{"compound": "bare Ir(111)", "system": "surface Ir atom (bonded to H and 9 Ir, and to Si of the adsorbate; 0.1 Å above the adsorbate-free surface's top heavy atom; one of 2 alike) beside reacted SiH2(NEt2)2 (split into C8H20N2Si (on Ir) and 2 × H (on Ir)), coverage 0.63 per nm²", "method": "PBEsol ΔSCF on r2SCAN+rVV10 geometries", "remark": "its lab check passed, but had no case like this; other products may be lower", "Ir 4f7/2 binding energy (referenced to the Fermi level, calibrated to one measured line) [eV]": 60.49, "Ir 4f7/2 core-level shift with respect to the substrate line [eV]": -0.32}